Calculated properties

crystal; symmetry; case; theory; result
rhombohedral Ga3AlAs2Sb2; No. 160; under uniaxial strain of -1% in the [1-100] direction; GAM; "energy relative to the unstrained cell 0.721 meV/atom; uniaxial stress, positive in tension -0.762 GPa"
3R-MoSe2; -; under biaxial strain of +2.4% in the (0001) plane; rev-vdW-DF2; "energy relative to the unstrained cell 14.34 meV/atom; mean in-plane stress, positive in tension 4.638 GPa"